{"compound": "Ge4Se3S", "space_group": "P-1", "system": "Mg on Ge's site, an ordered alloy, on the 2i site with 1 S + 2 Se neighbours at a mean 2.53 Å", "method": "r²SCAN+rVV10", "shortest Mg–S bond length, q = 0 [angstrom]": 2.47, "Mg dopant offset from the lattice site at q = 0 [angstrom]": 0.18}